Simulation summary

bare Ru(0001), band of the symmetric Ru-N stretch of N bonded to two C and two Ru (mixed with the Ru-C stretch of CH2 bonded to N and Ru; one mode per cell) at the reacting site after the step NMe2* → MeN=CH2* + H* (earlier: NMe2 is adsorbed alone), 1.0 nm² cell
functional: r2SCAN+rVV10
remark: such values missed their lab check in r2SCAN+rVV10; the product may have lower forms
ν̃_harm: 444 cm-1
ν̃_harm with H replaced by ²H: 417 cm-1

O vacancy with added H near the interface of SiO2 on the polar faces of 4H-SiC, 2.6 Å into a-SiO2 from interface 1 (a-SiO2 on Si-face (0001) 4H-SiC)
functional: DFT-r2SCAN
remark: one site in one model; the carrier is trapped on other atoms nearby; the passivant doesn't stay bonded at the defect; not checked against measurements
hydrogen binding energy (positive when bound, relative to the free atom) for a charge-conserving reaction at q = +1: 3.48 eV

orthorhombic Hf0.5Zr0.5O2(100) film on an amorphous SiO2 substrate, O atom (bonded to 2 Si at 1.61 to 1.66 Å with an angle of 122°; 4.2 Å from the defect's centre; 1.6 Å into the amorphous SiO2 from the interface) at an O vacancy (charge +2; 0.4 Å into the orthorhombic Hf0.5Zr0.5O2 from the interface) in a stack
functional: r2SCAN ΔSCF on HSE06 geometries
remark: atoms' shifts narrowly missed their lab check; one small model of the interface; the alloy is an ordered stand-in; includes this model's interface dipole
ΔBE O 1s vs. the mean reference line in pristine orthorhombic Hf0.5Zr0.5O2: 2.37 eV

CH3CH2C adsorbate on Ir(100)
functional: RPBE//rev-vdW-DF2
remark: the same calculation in rev-vdW-DF2 missed its lab check
ΔE_form (ref. CH4(g) and H2(g)): 2.14 eV